When Ru2NiGa3 (P4/mmm, tetragonal) is calculated with PET-OMat-S (machine-learned potential), the volume is 13.4 Å³ per atom. We ran r²SCAN on Y2SeS (R3m) and found that its density of states within about 0.2 eV of the Fermi level is 0.136 states/eV per atom, its shear modulus (Hill average) is 53.97 GPa, its Young's modulus (Hill average) is 134.5 GPa, its elastic constant C11 is 148.5 GPa, its elastic constant C12 is 46.69 GPa and its elastic constant C13 is 62.05 GPa.